gas-phase ion-pair dissociation e⁻ + HNCO → HNC⁺ + O⁻ + e⁻, parent molecule: isocyanic acid by CCSD(T)//ωB97X-D3(BJ) (remark: not checked against measurements) => thermodynamic threshold energy at 0 K 16.28 eV